Q: What does HSE give for the (001) surface plane of MgNiO3 in #62 (9.7 Å thick film)?
A: The calculated energy band gap is 1.31 eV.